Computed values

amorphous In-Ga-Zn oxide (In:Ga:Zn = 1:1:4), O atom (bonded to 1 In and 3 Zn at 1.95 to 2.26 Å), defect-free, quenched sample 4
functional: HSE06 on r²SCAN geometries
remark: such values missed their lab check; a learned potential made the glass
¹⁷O NMR quadrupolar coupling parameter C_Q: -2.26 MHz

a single Ru adatom on Mo(100)
functional: DFT-PBEsol
remark: a lower site may have been missed
shortest interatomic distance to Mo at the top of the lowest hopping barrier: 2.28 Å
height above the topmost atom of the clean surface at the saddle point of the lowest-barrier hop: 1.86 Å
q_Bader(TS), lowest-barrier hop: -0.49 e
unsigned Hirshfeld spin moment of the adatom in the transition state for the easiest hop: 0.00 μ_B

rutile GeO2 (P42/mnm), vacancy of Ge next to interstitial H, charge -3
functional: DFT (r2SCAN)
Bader atomic charge at a single Ge site (distance to defect centre: 3.9 Å): 2.57 e

bare Cu(100) surface, ordered monolayer of the phosphonic acid C2H7O3P (R-PO(OH)2 → RPO3H* + ½ H2, R = ethyl)
functional: rev-vdW-DF2
remark: this kind of calculation missed its lab check; at one density or more, a proton has passed between the heads, so the equation gives their average form
energetically most favorable coverage on a per-molecule basis (out of 3.94, 4.51 and 5.26): 5.26 molecules/nm²

HfO2 (Pca21), Al on Hf's site, charge +1, spin 1, about C1 symmetry
functional: hybrid DFT (HSE06)
remark: a lower, rearranged state exists; the electron may be partly the host's own
integrated spin density summed over all Al sites: -0.02 electrons
integrated spin density summed over all Hf sites: -0.04 electrons
integrated spin density summed over all O sites: 2.06 electrons

additional O atom in a-W2C, averaged over cells, excluding ZPE
functional: RPBE on rescaled r²SCAN geometries
remark: not checked against measurements; a learned potential made the glass
energy of solution per solute atom at the most favorable site with respect to gas-phase triplet O2: -1.53 eV

oxygen outdiffusion at the ruthenium (10-10) surface, O_sub → O_ads at 1.4 atoms nm⁻², minimum-energy sites, subsurface site taken within the first 2.15 Å
functional: RPBE + harmonic transition-state theory on rescaled rev-vdW-DF2 geometries and vibrations
log₁₀ k (T = 200 °C, k in s⁻¹): 12.5
log₁₀ k (T = 300 °C, k in s⁻¹): 12.6
log₁₀ k (T = 400 °C, k in s⁻¹): 12.7

a-InGaZnO4 at a low density of 4.75 g/cm³, O atom (bonded to 3 In and 1 Zn; 2.59 Å from the defect) at interstitial H (charge -1; as H on metal; nearest metals In at 1.8 Å, Ga at 2.8 Å, In at 3.1 Å, In at 3.1 Å and Zn at 3.2 Å)
functional: DFT (r2SCAN)
remark: such values missed their lab check; a learned potential made the glass; usually not the lowest form at this charge
¹⁷O NMR quadrupolar coupling parameter C_Q: 3.74 MHz
asymmetry η_Q of the quadrupole coupling tensor: 0.69

tetragonal (P42/nmc) ZrO2:Ca with Ca at a cation-site fraction of 3.12% and compensating V_O at an O-site fraction of 1.56%, ε_xx = ε_yy = 0% referred to the polar phase's (111) plane, this phase's own lowest-energy orientation, one SQS realization, Zr31CaO63
functional: r²SCAN+rVV10
density ρ: 5.957 g/cm^3
effective frequency of the polar lattice vibrations: 211 1/cm

bilayer-stepped 4H-SiC(0001), otherwise H-saturated, reaction SiH2Cl2(g) → SiH2Cl* + Cl* (dissociative adsorption; SiH2Cl goes to the C atom and Cl to the Si atom) at an atom of a step's edge and a top atom bonded to it (bare C and bare Si), surface cell area 2.62 nm²
functional: RPBE//r²SCAN+rVV10
remark: not checked against measurements
adsorption energy before reaction (negative if bound): 0.11 eV
reaction energy with the separated reactants as the zero of energy, to the product: -1.55 eV

SiHBr3 adsorbed on the Si-terminated HfSi(210) surface (b < c < a)
functional: RPBE//rev-vdW-DF2
remark: the same calculation in rev-vdW-DF2 missed its lab check; some starts fell apart, so it may be short-lived
E_ad (negative = bound): -0.77 eV
ΔE_f (vs. HBr(g), SiH4(g), H2(g)): -2.83 eV

CH3NHC adsorbed on W(110)
functional: optB88-vdW//rev-vdW-DF2
remark: the same calculation in rev-vdW-DF2 missed its lab check
ΔE_f (vs. CH4(g), NH3(g), H2(g)): 0.93 eV

aluminum (111) surface, bare before adsorption, with 4.8 × 10¹⁴ O atoms/cm² adsorbed, reaction O(g) → O(surface), surface unit cell of 0.83 nm²
functional: r²SCAN+rVV10
remark: this method missed its lab check
cumulative average reaction energy up to this coverage, starting from zero: -7.66 eV

a-InGaZnO (In:Ga:Zn = 1:1:2), O atom (bonded to 2 In, 1 Ga and 1 Zn; 3.72 Å from the defect) at interstitial H (charge +1; as a hydroxyl; nearest metals Zn at 2.3 Å, In at 2.5 Å, Zn at 2.6 Å, In at 2.7 Å and Zn at 3.2 Å)
functional: DFT (r2SCAN)
remark: not checked against measurements; a learned potential made the glass; without the cell's charged background, about 0.2 eV higher per unit of positive charge; with the core hole its sign may differ
initial-state O 1s core-level binding energy shift relative to the O average in the defect-free film: 0.00 eV
initial-state ΔBE(O 1s) vs. the same atom without the defect: -0.24 eV

tetragonal (P42/nmc) ZrO2:Ba with Ba at a cation-site fraction of 3.12% and compensating V_O at an O-site fraction of 1.56%, ε_xx = ε_yy = -3% referred to the polar phase's (001) plane, this phase's own lowest-energy orientation, one SQS realization, Zr31BaO63
functional: DFT (LDA)
remark: the same calculation in r2SCAN+rVV10 missed its lab check; functionals disagree widely
one third of the trace of the static dielectric tensor at fixed strain: 37.5
static relative permittivity perpendicular to the film (constant strain, fourfold axis normal to the film): 22.2
smallest principal component of the clamped static dielectric tensor: 22.2
intermediate principal value of the clamped static dielectric tensor: 41.8
largest eigenvalue of the static dielectric tensor at fixed strain: 48.6

CH2CHCO + O → CHCHCO + OH reaction with all species adsorbed on Co(0001)
functional: rev-vdW-DF2
remark: not checked against measurements
ΔE of reaction with adsorbates at infinite separation: 0.19 eV

polar orthorhombic (Pca21) Hf0.25Zr0.75O2 with Ba on 6.25% of the cation sites and compensating vacancies on 3.12% of the O sites, stress-free, one quasi-random Zr23Hf7Ba2O62 cell, single domain, axis 1 the long one and 3 along the polarization as counted from fluorite
functional: hybrid DFT (HSE06)
remark: not checked against measurements
stiffness matrix element C44: 82 GPa
stiffness matrix element C55: 66 GPa
stiffness matrix element C66: 91 GPa

aqueous cleavage of the Ge-Ge bond of GeH2(GeH3)-GeH3 (a cluster model of germanium) by HF with HCl, direct mechanism with no adduct intermediate, 3 additional explicit waters, preformed etchant complex at 1 mol/L
functional: ωB97M-V/C-PCM//B3LYP-D4
remark: this method missed its lab check; the change with temperature is unreliable; ωB97M-V's barriers for Ge and SiGe are far above those from measured etch rates
log10 of the per-bond transition state theory rate in s⁻¹ at 80 °C with 1 M preformed etchant complex: -14.1

amorphous SiO2 with 4.1 OH per nm², reaction O-H* + GeCl4 → O-GeCl3* + HCl, 1.45 nm² cell, gas at 10 Pa
functional: transition-state theory on HSE06-D3(BJ)//r²SCAN+rVV10
remark: not checked against measurements; one patch of a glass that a learned potential made; the slab has a lower form
Arrhenius activation energy for product desorption into the gas phase at 250 °C: 0.28 eV
log10(k_des/s⁻¹) of the gaseous product at 250 °C: 12.5

near-interfacial V_O in model 2 of an amorphous SiO2/InGaZnO4 bilayer, both layers amorphous, 0.5 Å into the amorphous SiO2 from interface 2, total charge +2, reaction: H in the O vacancy + H on a nearby anion → the vacancy + H2
functional: HISS
remark: one path at one site in one model; the reactants have a lower arrangement; not checked against measurements
E_TS − E_IS: 0.32 eV
energy difference between final and initial states, E_f − E_i: -0.25 eV

clean Cu2O(111) surface, ordered monolayer of the thiol C6H6S (R-SH → RS* + H*, R = phenyl, H* on a surface anion), 4.84 molecules/nm², 3 per cell
functional: BEEF-vdW on rev-vdW-DF2 geometries
remark: not checked against measurements; a non-stoichiometric surface may be more stable; the molecules pull a cation off the surface, and may etch it
per-molecule reaction energy ΔE_r (from the uncoated surface and gaseous reactant, ΔE_r < 0 favorable): -1.51 eV

WSi2 (I4/mmm), randomly placed P atoms on Si sites, 3.2 defects per 100 lattice sites, i.e. 5% of the Si sublattice
functional: r²SCAN on PBEsol geometries
electronic density of states at the Fermi energy, N(E_F): 0.15 states/(eV atom)

Li2PtGa (F-43m)
functional: RPBE
remark: not checked against measurements
square of the Drude plasma energy, (ħω_p)²: 50.2 eV²

gas-phase reaction SiCl3(CH2CH2CH3) + SiH3NHSiH3 → SiCl2(N(SiH3)2)(CH2CH2CH3) + HCl, second reactant: a molecular model of an imide bridge; surface modeled: silicon nitride
functional: transition-state theory with Eckart tunneling on PBE0-D3(BJ)//ωB97X-D3(BJ)
remark: not checked against measurements; part of the path wasn't followed, so the barrier may be higher
log10(k_∞/cm³ molecule⁻¹ s⁻¹) at 100 °C: -26.2
log10(k_∞/cm³ molecule⁻¹ s⁻¹) at 200 °C: -24.2
log10(k_∞/cm³ molecule⁻¹ s⁻¹) at 300 °C: -22.8
log10(k_∞/cm³ molecule⁻¹ s⁻¹) at 400 °C: -21.8